α-cristobalite SiO2(101) with 4.9 single silanols per nm², reaction O-H* + Nb(OEt)5 → O-Nb(OEt)4* + EtOH (first ligand exchange), 1.63 nm² cell by r2SCAN+rVV10 (remark: this method missed its lab check on barriers) -> activation barrier (from the adsorbed state) 0.03 eV, transition-state energy (relative to the separated reactants) -1.57 eV, reverse barrier (from the adsorbed products) 0.39 eV, overall barrier (largest rise from any state to a later one, desorption included) 1.03 eV